BeNaH3 in P212121
functional: r2SCAN
mass density: 1.15 g/cm³
energy relative to competing phases: -24 meV per atom
E_coh: 2.64 eV per atom

Al2CrH6 in Fm-3m
functional: r2SCAN
mass density: 3.20 g/cm³
energy relative to competing phases: 94 meV per atom
E_coh: 2.73 eV per atom

double perovskite MoNiSr2O6 in I4/m
functional: r2SCAN
mass density: 5.84 g/cm³

PdNbSi in Pnma
functional: PBE
mass density: 8.23 g/cm³
energy relative to competing phases: -22 meV per atom
E_coh: 5.78 eV per atom
DOS at the Fermi level: 0.59 per eV per atom